Calculated properties

Q: What does PBEsol give for an isolated Co adatom on Ru(0001) with 25% In in the top layer (remark: the added element's arrangement is assumed)?
A: The energy change on exchange with a surface atom is -0.894 eV.

Q: What does transition-state theory on HSE06-D3(BJ)//r²SCAN+rVV10 give for the reaction Ru(tmm)(CO)3 → Ru(tmm)(CO)2* + CO (Ru(tmm)(CO)3 = tricarbonyl(trimethylenemethane)ruthenium) at a full inhibitor layer of bis(dimethylamino)dimethylsilane (bound by SiMe2(NMe2)2 + H* → SiC4H12N* + C2H7N; 1.7 per nm²), less one molecule per cell, on amorphous HfO2 with 6.7 OH per nm² (1.19 nm² cell, gas at 10 Pa) (remark: not checked against measurements; a spectator ligand has slipped on or left its metal; one patch of a glass that a learned potential made; with estimated vibrations)?
A: The log10 of the net rate per site in s⁻¹, ignoring competing reactions (150 °C) is -9.0, the log10 of the net rate per site in s⁻¹, ignoring competing reactions (250 °C) is -7.2 and the log10 of the net rate per site in s⁻¹, ignoring competing reactions (350 °C) is -6.0.

Q: What does RPBE-D3//r²SCAN+rVV10 give for H2O2 on free-standing monolayer MoS2 with 1/16 of the top-layer S atoms removed (coverage 0.72 per nm², reacted: split into O (on Mo) and OH2 (unbound), 1 O-O and 1 O-H bonds opened and 1 O-H bond formed) (remark: not checked against measurements; other products may be lower)?
A: The reactive adsorption energy from the gas (negative if exothermic) is -5.19 eV.

Q: What does r²SCAN+rVV10 give for Li/Nb co-doped zinc-blende GaN (12.5% Li and 12.5% Nb, as fractions of cation sites) (0 GPa, Ga36Li6Nb6N48 quasirandom supercell, single configuration) (remark: not checked against measurements)?
A: The lattice constant a is 4.539 Å.

Task: estimate the ωB97M-V//ωB97X-D3(BJ) result for the gas-phase dissociation SnCp⁺ → Sn + Cp⁺ (remark: not checked against measurements; an atom's spin-orbit lowering may be too small).
Answer: dissociation energy at 0 K 5.55 eV

Task: estimate the r²SCAN result for an O atom (bonded to 2 In and 1 Zn; 3.45 Å from the defect) at interstitial H (charge +1; as a hydroxyl; nearest metals In at 2.5 Å, In at 2.7 Å, In at 2.7 Å, Ga at 2.7 Å and Ga at 2.8 Å) in InGaZnO4 (amorphous) (remark: not checked against measurements; a learned potential made the glass; without the cell's charged background, about 0.2 eV higher per unit of positive charge; with the core hole its sign may differ).
Answer: initial-state O 1s binding-energy shift (relative to its element's mean in the defect-free film) -0.19 eV and initial-state O 1s binding-energy shift (relative to the same atom without the defect) 0.19 eV

Q: What does RPBE//rev-vdW-DF2 give for Mo(NH)Cl2*-to-Mo(HCl)NCl* conversion on Mo/N-terminated beta-Mo2N(001) (remark: only an estimate, as no saddle converged)?
A: The activation barrier from the adsorbed reactant is 1.88 eV.

Q: What does transition-state theory on rev-vdW-DF2//r²SCAN+rVV10 give for H2 adsorbed on a full inhibitor layer of 3-hexyne (bound by hexyne + H* → C6H11*; 2.7 per nm²) on non-crystalline TiO2 with 4.1 surface OH groups per square nanometer (1.46 nm² slab cell, gas phase at 10 Pa) (remark: r2SCAN+rVV10 missed its lab check on layers' densities and losses; one patch of a glass that a learned potential made)?
A: The log10 of the equilibrium fractional coverage by the intact molecule, ignoring reactions (250 °C) is -7.7.

Q: What does transition-state theory on optB88-vdW//r²SCAN+rVV10 give for (2,4-dimethylpentadienyl)(ethylcyclopentadienyl)ruthenium adsorbed on a full inhibitor layer of butylphosphonic acid (bound by BuPO3H2 + OH* → PC4H10O3* + H2O; 3.4 per nm²) on amorphous SiO2 with 4.1 OH per nm² (1.45 nm² cell, gas at 10 Pa) (remark: not checked against measurements; one patch of a glass that a learned potential made; the slab has a lower form; with estimated vibrations)?
A: The log10 of the equilibrium fractional coverage by the intact molecule, ignoring reactions (250 °C) is -5.5.

Task: estimate the transition-state theory on HSE06-D3(BJ)//r²SCAN+rVV10 result for the etch step CHF3(g) → CHF2 (on 1 Si) + F (on 1 Si) (CHF3 breaking its C-F bond) on clean p(2×2)-reconstructed Si(100) surface with buckled dimers (1.18 nm² slab cell) (remark: not checked against measurements).
Answer: log10 of the rate of crossing the barrier in s⁻¹ (from the gas at 1 Torr, per free site, 25 °C) -7.2, log10 of the rate of crossing the barrier in s⁻¹ (from the gas at 1 Torr, per free site, 250 °C) -3.3, log10 of the rate of crossing the barrier in s⁻¹ (from the gas at 1 Torr, per free site, 600 °C) -1.0, log10 of the rate constant of crossing the barrier in s⁻¹ (from the adsorbed state, 25 °C) -0.5, log10 of the rate constant of crossing the barrier in s⁻¹ (from the adsorbed state, 250 °C) 4.7 and log10 of the rate constant of crossing the barrier in s⁻¹ (from the adsorbed state, 600 °C) 7.5

Q: What does HSE06 ΔSCF give for an O atom (bonded to 3 Al at 1.82 to 1.95 Å; 5.2 Å from the defect's centre; 3.3 Å into the amorphous Al2O3 from the interface at the Ga face (0001) of Al0.25Ga0.75N) at an O vacancy (charge +2; 4.8 Å into the amorphous Al2O3 from the interface at the Ga face (0001) of Al0.25Ga0.75N) in a stack of Al2O3/Al0.25Ga0.75N(0001) (remark: atoms' shifts narrowly missed their lab check; one small model of the interface; the glass has partly ordered; includes a wider rearrangement of the stack)?
A: The core-level O 1s binding-energy shift (relative to the mean line inside the amorphous Al2O3 without the defect) is 0.95 eV.

Task: estimate the HSE06 result for an O vacancy binding two H atoms in amorphous In-Zn-O (In:Zn = 2:1) (averaged over sites, Fermi level at E_C, chemical potentials from ½O2 and ½H2) (remark: a learned potential made the glass; not checked against measurements).
Answer: formation energy (charge +2) 1.30 eV and formation energy (charge 0) 3.38 eV